DFT results

LaIr2Al2 (P4/nmm) by DFT-r2SCAN → ⟨q_Bader⟩(La) 1.63 e, ⟨q_Bader⟩(Ir) -2.70 e, ⟨q_Bader⟩(Al) 1.89 e
Ca2CdPd2 (Immm) by DFT-r2SCAN → real dielectric function ε_1(633 nm) -3.8, dielectric loss factor ε″ at 633 nm wavelength 9.8
CuNb2Se4 (P3m1) by r2SCAN+rVV10 → electronic DOS at the Fermi energy 0.42 per eV per atom
Ba2DyPaS6 (P21/c) by r2SCAN+rVV10 → ΔH_f -2.32 eV atom⁻¹
Co5Ta4 (I4/mmm) by DFT-r2SCAN → calculated SOC-corrected band gap 0.00 eV
F8MgY2 (C2/m) by DFT-r2SCAN → compression modulus 96 GPa
B12BaSn (Fm-3m) by r2SCAN shifted to the HSE06 gap → refractive index in the long-wavelength limit 3.16, optical dielectric constant 9.96, index of refraction at 589 nm 3.53, E_onset (direct absorption, α = 1/μm) 2.55 eV, calculated E_onset − E_g 1.69 eV, E_onset (direct absorption, α = 10/μm) 3.03 eV
Au4Sc3Y (R-3m) by DFT-r2SCAN → electronic DOS at the Fermi energy 0.56 per eV per atom
Au6GaGe (P-1) by DFT-r2SCAN → magnitude of e²qQ/h at the Ge site 61.8 MHz, highest NQR transition frequency for Ge 10.0 MHz
YCoSiN (P4/nmm) by DFT-r2SCAN (remark: metallic, and in good metals electrons carry most of the heat) → B/G ratio 2.04, v_l 6.99 km/s, shear-wave speed c_s 3.81 km/s, average sound velocity 4.25 km/s, characteristic Debye temperature Θ 531 K, minimum lattice contribution to the thermal conductivity 1.4 W/m·K
KGdW2O8 (potassium gadolinium tungstate) (C2/c) by DFT-r2SCAN → Curie–Weiss temperature -0.22 K
ThAgSn (P63/mmc) by DFT-r2SCAN → ΔH_f -0.46 eV atom⁻¹
AuSnGeTe3 (P21/m) by r2SCAN+rVV10 → mean Bader basin volume V_Bader of Au 23.1 Å3, mean Bader basin volume V_Bader of Sn 24.1 Å3, mean Bader basin volume V_Bader of Ge 19.4 Å3, mean Bader basin volume V_Bader of Te 33.1 Å3
CsRhTe2 (R-3m) by r2SCAN+rVV10 → mean Bader basin volume V_Bader of Cs 36.4 Å3, mean Bader basin volume V_Bader of Rh 18.8 Å3, mean Bader basin volume V_Bader of Te 33.2 Å3
In2La2PdPt3 (P3m1) by DFT-r2SCAN → width of the hyperbolic region 0.00 eV, average imaginary part of the interband relative permittivity (800–2500 nm) 36
Ge2PSe3Y6 (C2/m) by DFT-r2SCAN → ρ × λ (worst axis) 48.8 ×10⁻¹⁶ Ω m²